Computed values

crystal; symmetry; system; method; result
Al1 As1 Cd1 Se1; R3m; -; r2SCAN+rVV10; "theoretical density 4.86 g/cm^3; decomposition energy ΔE_d (compound minus competing phases) 10 meV/atom; cohesive energy 3.36 eV atom⁻¹"
Mg2TeO5; Cmcm; -; hybrid DFT (HSE06); calculated band gap E_g 4.31 eV
La4PtO8; Cmmm; -; r2SCAN+U+rVV10; "theoretical density 7.84 g/cm^3; decomposition energy ΔE_d (compound minus competing phases) 99 meV/atom"
LaRh3Be2; P6/mmm; -; DFT (r2SCAN); net spin moment 0.00 Bohr magnetons per atom
Ba8 In8 O19; Cm; -; DFT (r2SCAN); calculated band gap E_g 1.86 eV
Ra4SrHf5O15; R-3m; -; DFT (r2SCAN); net spin moment 0.00 Bohr magnetons per atom
O1 Sc1 Sn1; P4/nmm; -; DFT (PBEsol); "shear elastic modulus 34 GPa; Young's modulus E 89 GPa"
alpha-ThSi2(105) surface; -; -; DFT (PBEsol); surface formation energy 1.12 J/m2
Se5 V1; Cmcm; -; r2SCAN+D4; E_f -0.42 eV atom⁻¹
Ca3 Ga2 P4; C2/c; -; DFT (r2SCAN); calculated band gap E_g 1.30 eV
Al2 Ge1 Si3 W3(201) surface; C2; -; the study of adsorption in HSE06+D4 (starting from r2SCAN's structures); adsorption energy of oxygen from HSE06 with the D4 dispersion correction -1.29 eV
Sn2 Te3; R-3m; -; r2SCAN+rVV10; formation energy of the most stable exchange antisite pair 1.21 eV
B6 Ge2 O16 Sr3; P-1; -; hybrid DFT (HSE06); minimum vertical separation between the two lowest conduction bands near the CBM (HSE06, up to 5 eV) 1.15 eV
S2 Tl1 Y4; Cmcm; -; DFT (r2SCAN); bulk modulus 77 GPa
Cd11 Ta1 Te16 Zn4; Cm; -; hybrid DFT (HSE06); calculated band gap E_g 0.21 eV
Li4SrCu2; Cmmm; (010) surface; DFT (r2SCAN); surface formation energy 0.48 J/m2